DFT results

| Formula | Space group | Case | Functional | Result |
|---|---|---|---|---|
| MgSnC2O6 | R-3 | neutral Sn vacancy, 40-atom cell, from the pure elements | PBEsol | defect formation energy 2.35 eV |
| cubic Laves phase Co2Zr | - | substitutional Hf impurity at the Zr site (HfZr), sublattice concentration 1/8 | r2SCAN | lattice parameter along the a axis 6.835 angstrom; mean dopant-site bond length (CN = 16) 2.857 angstrom; atomic volume change ΔΩ/Ω_0 -0.228 % |